crystal & system & functional & remark & DOS at the Fermi level in cation layer 13 [per eV per cation] & DOS at the Fermi level in cation layer 14 [per eV per cation] & DOS at the Fermi level in cation layer 15 [per eV per cation] & DOS at the Fermi level in cation layer 16 [per eV per cation] \\
\hline
metal-ferroelectric-metal stack of (001)-oriented P4mm PbTiO₃ and Al(001) electrodes at zero bias & 16 cation planes thick, ending in TiO2 below and PbO above, fcc Al strained to fit the film, abrupt single-domain model, polarized away from the top interface, planes counted from the interface that the polarization points away from & r2SCAN+rVV10 & not checked against measurements; an electrode reconstructed & 0.0087 & 0.86 & 0.032 & 0.69 \\